DFT results

## ZnInGaO4 (R3m), Sb on In's site, ordered model, charge +2
r2SCAN meta-GGA results
Sb-O bond length (6 nearest O atoms): 2.02 Å
radial force constant kr between Sb and each of its 6 nearest O neighbours: 8.8 eV/Å²

## rock-salt MgO, antimony-on-magnesium substitution (SbMg), charge +3
DFT (PBEsol) results
Sb-O bond length (6 nearest O atoms): 2.00 Å
radial force constant kr between Sb and each of its 6 nearest O neighbours: 11.1 eV/Å²

## beta-Ga2O3, antimony-on-gallium substitution (SbGa), octahedral Ga site, neutral
r2SCAN meta-GGA results
Sb-O bond length (2 nearest O atoms): 2.14 Å
radial force constant kr between Sb and each of its 2 nearest O neighbours: 5.3 eV/Å²
Sb–O distance (3rd nearest O atom): 2.16 Å
Sb–O stretching force constant for the 3rd nearest O atom: 4.0 eV/Å²
interatomic distance r(Sb–O) to the 4th closest O atom: 2.24 Å
Sb–O stretching force constant for the 4th nearest O atom: 2.2 eV/Å²